{"compound": "ordered Na₀.₅Li₀.₅LaS₂", "space_group": "No. 74", "method": "r²SCAN", "volume [Å³ per atom]": 24.9}
{"compound": "Y₂SeBr₂", "space_group": "No. 166", "method": "r²SCAN+rVV10", "electrons per atom (filled shells, Y 4d)": 2.1, "band centre from the Fermi level (filled shells, Y 4d) [eV]": -3.77, "electrons per atom (filled shells, Se 4p)": 4.5, "band centre from the Fermi level (filled shells, Se 4p) [eV]": -5.64, "electrons per atom (filled shells, Br 4p)": 5.3, "band centre from the Fermi level (filled shells, Br 4p) [eV]": -5.48}
{"compound": "Ta₃RhIr₂", "space_group": "No. 123", "method": "r²SCAN", "field gradient Vzz (Rh) [×10²¹ V/m²]": 2.37, "field gradient's asymmetry (Rh)": 0.00}
{"compound": "LaCo₆Si₆", "space_group": "No. 191", "method": "r²SCAN", "interband ε2 (3 eV)": 14, "interband ε2 (5 eV)": 16}